Simulation summary

Q: What does DFT-PBEsol give for ordered Mg$_{0.5}$Zn$_{0.5}$Te in No. 8 (Cm ordering, 54% unlike pairs) (remark: doubtful: it includes the strain energy of another functional's geometry)?
A: The energy relative to the Cm order with 58% unlike pairs is 4.296 meV/atom.

Task: estimate the DFT (r2SCAN) result for Ta$_5$NbC$_6$ in No. 12 (uniaxial strain ∥ [100]: -0.8%).
Answer: lattice constant a 10.40 Å, lattice constant b 3.173 Å, lattice constant c 8.918 Å, density 13.31 g/cm³, mean distance to the nearest neighbour 2.221 Å and shortest distance from C to its first shell of neighbours 2.215 Å

Q: What does PBE+U give for LuEu$_4$Mo$_2$B$_7$ in No. 65?
A: The calculated gap between filled and empty bands at the mesh's k-points, which can be wider than the band gap (0 if under 0.1 eV) is 0.00 eV.

Q: What does DFT-PBEsol give for Pb$_2$CuWO$_6$ in No. 87 (uniaxial strain ∥ [001]: +3%)?
A: The net moment is 0.07 μB/atom.